DFT results

orthorhombic VRe5B3 (C222, No. 21) | r²SCAN | volume: 11.3 Å³/atom
monoclinic LiCuNbBr7 (C2, No. 5), gap: HSE06, wavelength: 589, thickness: 500 | r2SCAN+rVV10 with independent particles and HSE06's gap, at long wavelengths | long-wave refractive index by independent particles: 2.63 | long-wave birefringence by independent particles: 0.503
triclinic NbKrIBr4 (P-1, No. 2) | r2SCAN+rVV10 | calculated band gap: 1.59 eV
U4ZrSiSb3 (P-6c2) | GGA-PBE | density: 11.11 g/cm³ | energy above competing phases: 92 meV/atom | cohesive energy: 5.20 eV/atom | states at Fermi level: 2.42 per eV per atom
monoclinic Fe(OH)2 (P2_1, No. 4) | r2SCAN+U+rVV10 | net moment: 0.00 μB/atom
tetragonal FeCoPt (I4mm, No. 107) | r²SCAN | density: 13.27 g/cm³ | energy above competing phases: 64 meV/atom | cohesive energy: 5.23 eV/atom | states at Fermi level: 0.54 per eV per atom
LaNi3Si2 (P6/mmm), element: La | PBEsol, harmonic | lowest optical phonon at Γ (negative if imaginary) by PBEsol: 28 cm⁻¹ | highest phonon at Γ without the LO shift by PBEsol: 359 cm⁻¹ | lowest phonon among the waves that double the cell (negative if imaginary) by PBEsol: -32 cm⁻¹ | most imaginary phonon (negative, or 0 if there is none) by PBEsol: -32 cm⁻¹ | top of the phonon spectrum by PBEsol: 388 cm⁻¹
trigonal Hf2CCl2 (P-3m1, No. 164) | the learned potential PET-MAD, at its own relaxed structure and not DFT's | volume, as a learned potential alone relaxes it: 18.15 Å³ per atom | formation energy, as a learned potential alone relaxes it: -1.713 eV per atom | energy above rivals, as a learned potential alone relaxes it: -116 meV per atom